DFT results

## diamond cubic Si (Fd-3m), Al on Si's site next to interstitial O, charge +1, C2v symmetry, local vibrational mode: the 2nd highest of 3, an asymmetric Si-Al-Si stretch
r2SCAN meta-GGA results
fraction of the mode's kinetic energy localized on the defect's Al atom: 0.45
mode KE fraction on one Si (2.34 Å from defect Al): 0.23
mode KE fraction on one Si (2.35 Å from defect Al): 0.22
angle between ⟨110⟩ and the displacement of the defect Al atom: 0 °

## β-Si3N4, C–Ge complex (C_Si–Ge_Si), charge -1, C1 symmetry, local vibrational mode: the only one found about its light atoms, mostly of atoms other than the defect's C, in a phonon gap
r2SCAN meta-GGA results
remark: the defect has a further local mode, which wasn't calculated
mode kinetic energy fraction on N at 1.43 Å from the defect's C: 0.31
mode kinetic energy fraction on N at 1.46 Å from the defect's C: 0.12
squared amplitude of the normalized mass-weighted eigenvector on a N atom close to the defect: 0.08
fractional contribution of a nearby silicon atom to the kinetic energy of the mode (greater of 2 such contributions): 0.07
fraction of the mode's kinetic energy on a nearby Si atom (smaller contribution of 2 such atoms): 0.07
mode kinetic energy fraction on N at 1.45 Å from the defect's C: 0.04

## gallium phosphide (GaP), O–Zn complex (O_P–Zn_Ga), charge 0, C3v symmetry, local vibrational mode: the highest of 2, 2-fold degenerate
r2SCAN meta-GGA results
remark: may lie within the host's longitudinal optical band
fraction of the mode's kinetic energy localized on the defect's O atom: 0.77

## monoclinic HfO2 (P21/c), Si–Si complex (Si_Hf–Si_Hf), charge -2, C1 symmetry, local vibrational mode: the 2nd highest of 2, mainly a stretch of O-Si
r2SCAN meta-GGA results
remark: may lie within the host's longitudinal optical band
mode kinetic energy fraction on O at 1.66 Å from the defect's Si: 0.43
fraction of the mode's kinetic energy on the defect Si atom that is closer to its nearest O: 0.33
mode kinetic energy fraction on O at 1.65 Å from the defect's Si: 0.08
mode kinetic energy fraction on O at 1.72 Å from the defect's Si: 0.03

## monoclinic ZrO2 (P21/c), interstitial H next to interstitial O, charge +1, at a 3-fold site of O, C1 symmetry, local vibrational mode: the 3rd highest of 3, a bend or wag of H across its bond to O
r2SCAN meta-GGA results
fraction of the mode's kinetic energy localized on the defect's H atom: 0.73
modal KE fraction (O neighbor, 1.48 Å from defect O): 0.07
fraction of the mode's kinetic energy localized on the defect's O atom: 0.07
mode kinetic energy fraction on O at 0.97 Å from the defect's H: 0.07

## molybdenite (MoS2) (P63/mmc), H–H complex (H_i–H_i), 2H polytype, at the measured lattice, charge 0, Ci symmetry, local vibrational mode: the 4th highest of 4, mainly a rattling of the whole H2 molecule
r2SCAN meta-GGA results
proportion of the vibrational mode's kinetic energy carried by the other atom of the defect's H pair: 0.45
fraction of the mode's kinetic energy on one of the two H atoms of the defect: 0.45
angle between the c axis and the displacement of the other of the two H atoms in the defect: 82 °

## α-quartz SiO2 (P3221), Si-site B (B_Si), charge -1, C2 symmetry, local vibrational mode: the 2nd highest of 2, in a phonon gap
r2SCAN meta-GGA results
remark: may lie within the host's longitudinal optical band
kinetic energy distribution (KED) fraction for the more weakly contributing of 2 O atoms located 1.48 Å from the defect B: 0.02
vibration angle of the defect's B atom with respect to the c-axis: 89 °

## 2H-WSe2, Se-site O (O_Se), 2H polytype, at the measured lattice, charge 0, C3v symmetry, local vibrational mode: the 2nd highest of 3, 2-fold degenerate
r2SCAN meta-GGA results
fraction of the mode's kinetic energy localized on the defect's O atom: 0.96

## 4H-SiC (P63mc), Si–O complex (Si_C–O_i), 4H polytype, charge +2, C1 symmetry, local vibrational mode: the 3rd highest of 5, in a phonon gap
r2SCAN meta-GGA results
fraction of the mode's kinetic energy on a nearby C atom (smaller contribution of 2 such atoms): 0.03

## HfZrO4 (Pc), vacancy of O next to interstitial H, polar orthorhombic phase, Hf and Zr in alternate (001) planes, charge -2, at a 3-fold site of O, C1 symmetry, local vibrational mode: the highest of 2
r2SCAN meta-GGA results
fraction of the mode's kinetic energy localized on the defect's H atom: 0.99

## bixbyite In2O3 (Ia-3), N on O's site next to interstitial H, charge 0, C1 symmetry, local vibrational mode: the 4th highest of 4, mainly a stretch of In-N
r2SCAN meta-GGA results
remark: may lie within the host's longitudinal optical band
fraction of the mode's kinetic energy localized on the defect's N atom: 0.35
fractional contribution of a nearby oxygen atom to the kinetic energy of the mode (greater of 2 such contributions): 0.18
fraction of the mode's kinetic energy on a nearby O atom (smaller contribution of 2 such atoms): 0.03
angle between ⟨111⟩ and the displacement of the defect N atom: 23 °

## indium gallium zinc oxide (InGaZnO4) (P2/m), Si–vacancy complex (Si_Ga–Va_Zn), Ga and Zn ordered in rows, charge -1, C1 symmetry, local vibrational mode: the 3rd highest of 4, mainly a stretch of O-Si
r2SCAN meta-GGA results
mode kinetic energy fraction on O at 1.68 Å from the defect's Si: 0.57
mode kinetic energy fraction on O at 1.67 Å from the defect's Si: 0.18
fraction of the mode's kinetic energy localized on the defect's Si atom: 0.12
mode kinetic energy fraction on O at 1.62 Å from the defect's Si: 0.05
mode kinetic energy fraction on O at 1.65 Å from the defect's Si: 0.04

## α-Al2O3 (R-3c), C–Ge complex (C_Al–Ge_Al), charge +2, C3 symmetry, local vibrational mode: the 2nd highest of 2, mostly of atoms other than the defect's C
r2SCAN meta-GGA results
fractional contribution to the mode's kinetic energy from the largest contributor of 3 oxygen atoms 1.30 Å from the defect's carbon: 0.33
KE(O)/KE(mode) for O at 1.30 Å from defect C (2nd highest ratio of 3 such atoms): 0.33
proportion of the vibrational mode's kinetic energy carried by an O neighbour 1.30 Å away from the C of the defect (3rd greatest share of 3 such neighbours): 0.33

## zinc oxide (ZnO), N–vacancy complex (N_O–Va_O), charge -1, Cs symmetry, local vibrational mode: the 2nd highest of 3, mainly a stretch of Zn-N
r2SCAN meta-GGA results
fraction of the mode's kinetic energy localized on the defect's N atom: 0.83
mode KE fraction on one Zn (1.92 Å from defect N): 0.05
vibration angle of the defect's N atom with respect to the c-axis: 86 °

## HfSiO4 (I41/amd), Si antisite on the Hf site (Si_Hf), charge 0, Cs symmetry, local vibrational mode: the highest of 4, mostly of atoms other than the defect's Si, in a phonon gap
r2SCAN meta-GGA results
remark: the structure may be metastable in r2SCAN
mode kinetic energy fraction on O at 1.74 Å from the defect's Si: 0.12
modal KE fraction (nearby Si, maximum of 3 values): 0.10
fraction of the mode's kinetic energy on an O atom 1.79 Å from the defect's Si (larger fraction of 2 such atoms): 0.09
fraction of the mode's kinetic energy on one Si atom 2.55 Å from the defect Si atom: 0.08
kinetic energy distribution (KED) fraction for the more weakly contributing of 2 O atoms located 1.79 Å from the defect Si: 0.08
mode kinetic energy fraction on O at 1.89 Å from the defect's Si: 0.06

## zinc-blende Si0.5Ge0.5 (F-43m), H–O complex (H_i–O_i), an ordered alloy, charge +1, C1 symmetry, local vibrational mode: the 3rd highest of 5 found about its light atoms
r2SCAN meta-GGA results
remark: further local modes may be missing
fraction of the mode's kinetic energy localized on the defect's O atom: 0.72
mode KE fraction on one Si (1.72 Å from defect O): 0.24
fraction of the mode's kinetic energy localized on the defect's H atom: 0.04
angle between ⟨111⟩ and the displacement of the defect O atom: 10 °

## beta-Ga2O3 (C2/m), H–O complex (H_i–O_i), charge -1, C1 but nearly Cs symmetry, local vibrational mode: the highest of 5, mainly a stretch of O-H
r2SCAN meta-GGA results
fraction of the mode's kinetic energy localized on the defect's H atom: 0.94
fraction of the mode's kinetic energy localized on the defect's O atom: 0.06

## cubic BAs (F-43m), H–H complex (H_i–H_i), charge 0, C3v symmetry, local vibrational mode: the 5th highest of 6, a bend or wag of H across its bonds to As and B, 2-fold degenerate, in a phonon gap
r2SCAN meta-GGA results
remark: the cell may be too small
fractional contribution to the mode kinetic energy from the defect's hydrogen closest to arsenic: 0.51
modal KE fraction (nearby B, maximum of 3 values): 0.11
fraction of the mode's kinetic energy on a nearby B atom (2nd largest contribution among 3 such atoms): 0.11
fractional contribution of a nearby boron atom to the kinetic energy of the mode (3rd highest of 3 such contributions): 0.11

## diamond-cubic Ge (Fd-3m), interstitial O, at the measured lattice, charge 0, C1 but nearly C2 symmetry, local vibrational mode: the 2nd highest of 2
r2SCAN meta-GGA results
fraction of the mode's kinetic energy localized on the defect's O atom: 0.54
kinetic energy fraction of the mode localized on the larger contributor of the 2 Ge neighbors at 1.77 Å from the defect O: 0.23
squared amplitude of the normalised mass-weighted eigenvector on a Ge atom 1.77 Å from the defect O, smaller of 2 such values: 0.23
angle between ⟨110⟩ and the displacement of the defect O atom: 3 °

## zircon (ZrSiO4), P–vacancy complex (P_Si–Va_Zr), charge -3, C2v symmetry, local vibrational mode: the 2nd highest of 2
r2SCAN meta-GGA results
remark: may lie within the host's longitudinal optical band
fraction of the mode's kinetic energy on an O atom 1.50 Å from the defect's P (larger fraction of 2 such atoms): 0.31
kinetic energy distribution (KED) fraction for the more weakly contributing of 2 O atoms located 1.50 Å from the defect P: 0.31
fraction of the mode's kinetic energy localized on the defect's P atom: 0.20
vibration angle of the defect's P atom with respect to the c-axis: 0 °

## gallium nitride (GaN), Al–N complex (Al_Ga–N_i), charge -1, C1 symmetry, local vibrational mode: the 5th highest of 8, in a phonon gap
r2SCAN meta-GGA results
mode KE fraction on one Ga (1.81 Å from defect N): 0.03
kinetic energy distribution (KED) fraction for the more weakly contributing of 2 N atoms located 1.93 Å from the defect Al: 0.03

## h-BN (P63/mmc), B–H complex (B_N–H_i), at the measured lattice, charge +1, Cs symmetry, local vibrational mode: the 2nd highest of 2, mainly a stretch of B-H
r2SCAN meta-GGA results
fraction of the mode's kinetic energy localized on the defect's H atom: 0.93
mode KE fraction on one B (1.30 Å from defect H): 0.06
vibration angle of the defect's H atom with respect to the c-axis: 25 °

## aluminum arsenide (AlAs), H interstitial defect (H_i), charge -1, C2v symmetry, local vibrational mode: the 4th highest of 4, mostly of atoms other than the defect's H, in a phonon gap
r2SCAN meta-GGA results
remark: the cell may be too small
fraction of the mode's kinetic energy on an Al atom 1.85 Å from the defect's H (larger fraction of 2 such atoms): 0.44
kinetic energy distribution (KED) fraction for the more weakly contributing of 2 Al atoms located 1.85 Å from the defect H: 0.30
squared amplitude of the normalized mass-weighted eigenvector on an As atom close to the defect: 0.06

## indium phosphide (InP), Be–H complex (Be_In–H_i), charge 0, C3v symmetry, local vibrational mode: the 4th highest of 7 found about its light atoms, mostly of atoms other than the defect's H and Be
r2SCAN meta-GGA results
remark: further local modes may be missing; may lie within the host's longitudinal optical band
fraction of the mode's kinetic energy localized on the defect's Be atom: 0.04